Simulation summary

Crystal; Space group; Functional; Remark; Formation energy [eV/atom]
orthorhombic YAu4In; Cmmm, no. 65; r2SCAN; -; -0.57
cubic Cs2OsZnC6N6; Fm-3m, no. 225; MACE-MPA-0 (machine-learned potential); -; -0.27
LaY2In; P4/mmm; LDA; -; -0.30
YFe2S3; P-3m1; LDA; "not the ground state; doubtful: it includes the strain energy of another functional's geometry"; -0.83
tetragonal AgRbK2OI2; I4mm, no. 107; r2SCAN+D3(BJ); -; -1.31
monoclinic NaLiCdO2; C2/m, no. 12; vdW-DF-C09; doubtful: it includes the strain energy of another functional's geometry; -1.53
tetragonal MgAg2GeS4; I-42m, no. 121; LDA; -; -0.60
monoclinic CaTlSbI4Br2; C2, no. 5; r2SCAN; -; -1.20
Zr2TiSiO8; C222; TPSS; doubtful: it includes the strain energy of another functional's geometry; -3.09
tetragonal LaTaSi; P4/nmm, no. 129; rev-vdW-DF2; doubtful: it includes the strain energy of another functional's geometry; -0.49
monoclinic Y5ScN6; C2/m, no. 12; r2SCAN; -; -1.98
orthorhombic Ru2AgCu3; Amm2, no. 38; PBEsol; -; 0.47
Heusler ScCo2Sn; -; PBEsol; -; -0.44
tetragonal InGaSn2; P4/mmm, no. 123; HSE06; doubtful: it includes the strain energy of another functional's geometry; 0.10
HfZrZnIn; I4/mmm; PET-OMAD-S (machine-learned potential); -; -0.29
cubic LiMoOsAl; F-43m, no. 216; mBEEF; -; -0.37